Calculated properties

compound; symmetry; case; theory; remark; result
otherwise adsorbate-free Si₀.₅Ge₀.₅(001) 2×1 surface, epitaxially strained to Si (−2.0%); -; "reaction NH* → N* + H* (decomposition of an adsorbed fragment; the group's H moves to a surface Ge atom that is bonded to its site) bridging neighbouring atoms of two dimers in one row (Si and Si), 2.36 nm² surface cell"; RPBE//r2SCAN+rVV10; "not checked against measurements; one random arrangement of the alloy; the surface rearranged as it relaxed"; "reaction energy, E(products) − E(reactants) 0.80 eV; reaction energy for forming the product at the most favourable site found 0.51 eV"
substitutional Pd on the Ta site in amorphous TaC; -; average over sites; RPBE on r2SCAN geometries; "not checked against measurements; a learned potential made the glass; some hops end in hardly any well; sites were chosen for an easy hop of the host's atom"; migration energy for exchange with a neighbouring Ta vacancy 0.80 eV
isolated Mn adatom on Pt(111) under 3% biaxial compressive strain; -; -; r2SCAN+rVV10; "this method missed its lab check on metal adatoms; the program warned about an electronic state"; E_ads (vs. isolated atom, negative = bound) -4.188 eV
interstitial Ru impurity in hydrogenated silicon carbonitride dielectric (amorphous SiCN:H, [H] = 39 at.%); -; q = 0 e, averaged over the simulation cells; r2SCAN; the glass is a bond-switching model; Bader atomic charge of Ru at the TS of the hop 0.29 e
a-Ga-Zn-O (cation ratio Ga:Zn = 1:2); -; "O atom (of a hydroxyl; neighbours Ga at 1.89 Å (which has 4 O), Zn at 2.03 Å (4 O); H at 0.999 Å; 1.0 Å from the defect) at interstitial H (charge +1; as a hydroxyl; nearest metals Ga at 2.4 Å, Zn at 2.4 Å, Zn at 2.5 Å, Zn at 2.9 Å and Zn at 3.0 Å)"; r2SCAN ΔSCF; "a learned potential made the glass; includes a lasting rearrangement of the glass; without the cell's charged background, about 0.2 eV higher per unit of positive charge"; oxygen 1s core-level binding energy minus its mean value in the film without defects 1.19 eV
dissociation of adsorbed SiCl₂OCH₃ into adsorbed SiClOCH₃ and adsorbed Cl on the Si-terminated (021) surface of ZrSi₂ (c < a < b setting); -; -; optB88-vdW//rev-vdW-DF2; not checked against measurements; reaction energy with each species adsorbed separately -0.20 eV
O vacancy near the interface of SiO₂ deposited on the polar faces of Al₀.₂₅Ga₀.₇₅N; -; 1.4 Å inside a-SiO₂, from interface 1, the metal face (0001) of Al₀.₂₅Ga₀.₇₅N against SiO₂, site with 1 Ga + 2 Si neighbours; HSE06; "one site in one model; includes a wider rearrangement of the stack; not converged with the cell's size; this method missed its lab check; includes rebonding"; ΔQ = (Σ m_i ΔR_i²)^½ between charge states 0 and -2 10.9 amu^½ Å
clean Ir(111); -; ordered monolayer of the thiol C6H6S (R-SH → RS* + ½ H2, R = phenyl), coverage 4.49 molecules nm⁻², 2 per surface cell; BEEF-vdW on rev-vdW-DF2 geometries; "this kind of calculation missed its lab check; such changes were mostly too negative"; work function shift ΔΦ on coating -1.90 eV
GaAs; F-43m; Sb on As's site at the As core of the Lomer edge dislocation, Burgers vector 1/2⟨110⟩, line along ⟨110⟩, glide plane (001), core structure: 5/7 ring, one defect per 16.0 Å of line; r2SCAN; "this method missed its lab check in Si; the clean dislocation would itself be charged; the crystal between the cell's cores is strongly sheared"; dislocation binding energy of the defect with charge 0, positive if attractive 0.41 eV
amorphous Ga-Zn oxide (Ga:Zn = 1:5); -; O atom (bonded to 4 Zn at 1.94 to 2.07 Å), defect-free, quenched sample 4; r2SCAN with semicore states; "such values missed their lab check; a learned potential made the glass"; nuclear quadrupole coupling constant C_Q of ¹⁷O -1.59 MHz
amorphous Ga-Zn oxide (Ga:Zn = 2:1); -; "O atom (bonded to 1 Ga and 3 Zn; to 1 Ga and 2 Zn without the defect; 3.43 Å from the defect) at interstitial H (charge -1; as H on metal; nearest metals Ga at 1.6 Å, Zn at 2.1 Å, Ga at 2.3 Å, Ga at 2.9 Å and Ga at 3.1 Å)"; r2SCAN; "not checked against measurements; a learned potential made the glass; usually not the lowest form at this charge; includes a lasting rearrangement of the glass; without the cell's charged background, about 0.2 eV higher per unit of positive charge; with the core hole its sign may differ"; "initial-state O 1s core-level shift (CLS) from the mean O binding energy in the defect-free film -0.02 eV; initial-state O 1s core-level binding energy shift relative to the same atom in the defect-free structure 0.05 eV"
diamond cubic Si; Fd-3m; Br on Si's site, charge +2, 1 unpaired electron, no free-carrier scattering, 1e20 defects/cm³, 300 K, relaxation-time approximation; PBEsol (partly with r2SCAN force constants) + T-matrix and Boltzmann transport; "the same calculation in r2SCAN missed its lab check on dopants that give free carriers; leaves out scattering by the defect's spin or reorientation; from a small supercell, whose images affect the defect strongly"; "phonon frequency f_50 at 50% of the accumulated κ_ph 1.3 THz; phonon MFP at 50% thermal conductivity accumulation 1400 nm"
clean C54-TiSi₂(001) slab; -; "N atom (bonded to 2 C and Ti; one of 2 alike) of intact adsorbed Ti(NMe2)4, adsorption density 0.64 nm⁻²"; PBEsol ΔSCF on r2SCAN+rVV10 geometries; "its lab check passed, but had no case like this; the thin slab distorts; the surface is metastable, as it has a lower form; partly dissociated, with a bond stretched by over 18%"; E_B(N 1s) (E_F = 0, calibrated to one experimental line) 398.06 eV
AlTa₂C; No. 194; zirconium diffusion via vacancies, begun from Zr on an Al site and an Al vacancy, lowest pair configuration with Zr relocated to an Ta site; r2SCAN; "not checked against measurements; activation energies built on it missed their lab check"; "migration barrier within the (001) plane 1.41 eV; energy of the highest solute–vacancy exchange transition state above the lowest-energy solute–vacancy pair 1.41 eV"
bare Cu(111); -; N atom (bonded to 2 H and Si, and to Cu of the surface) of intact adsorbed SiMe3(NH2), coverage 1.14 per nm²; PBEsol ΔSCF on r2SCAN+rVV10 geometries; not checked against measurements; core-level N 1s binding-energy shift (relative to N bonded to 2 H and Si in gaseous SiMe3(NH2), after adding the adsorbate-free surface's work function) -0.31 eV
amorphous Si₃N₄ with one added Ti atom; -; total cell charge +3, mean over cells of the lowest-energy site; r2SCAN; "this method missed its lab check; a learned potential made the glass; the guest binds to a flaw of the glass in some cells"; d_min(Ti–X), X = any neighbouring atom 1.96 Å